Computed values

Crystal	Space group	System	Method	Remark	Result
CrAgSrSe$_3$	P2$_1$/m, No. 11	neutral vacancy on the Cr sublattice (V$_\text{Cr}$), supercell size: 24 atoms	DFT (PBEsol)	doubtful: the moment doesn't fit the electron count, so bands are partly filled on this k-mesh	net spin moment of the cell 6.789 μB; largest spin moment on one atom 2.759 μB
Pt$_2$Ta$_2$ZrSe$_{10}$	P-3m1, No. 164	neutral vacancy on the Se sublattice (V$_\text{Se}$) (site 5 of 5), supercell size: 45 atoms	HSE06+D3(BJ)	-	density of states within about 0.4 eV of the Fermi level 0.263 states/eV per atom
GaCsSe$_2$	C2/c, No. 15	-	HSE06 hybrid DFT	-	computed widest gap near the Fermi level 3.531 eV; computed gap between filled and empty levels 3.531 eV
η-Fe$_5$Si$_3$	-	Pd on the Fe site (Pd$_\text{Fe}$) (15-fold site), 1 out of 20	r2SCAN meta-GGA	-	substitution energy -0.61 eV